First-principles data

formula & symmetry & case & functional & theoretical smallest valence-to-conduction band gap at the same k-point [eV] \\
\hline
Cd3Se2Te(110) surface & Cmc21, No. 36 & t_film = 4.3 Å & HSE06@PBE & 2.921 \\